Task: estimate the r2SCAN with HSE06's shift result for In0.45Sn0.27W0.16Ga0.12O1.875 glass (remark: a learned potential made the glass).
Answer: computed Tauc bandgap Eg 3.10 eV and RI at 633 nm 2.052

Q: What does r2SCAN+rVV10 give for HfZrLaOxNy glass (Hf:Zr:La = 63:25:12, O:N = 59:41) (remark: a learned potential made the glass)?
A: The mass density ρm is 8.343 g/cm³, the Young's modulus E is 142 GPa, the average cation coordination number is 6.00, the average bond length is 2.189 Å and the formation energy per atom is -2.84 eV atom⁻¹.

Task: estimate the r2SCAN with HSE06's shift result for Al0.57Ti0.37W0.06O1.775 glass (remark: a learned potential made the glass).
Answer: computed Tauc bandgap Eg 4.16 eV and RI at 633 nm 1.994

Task: estimate the r²SCAN result for HfLaOxNy glass (Hf:La = 91:9, O:N = 90:10) (remark: a learned potential made the glass).
Answer: DC dielectric constant 21.1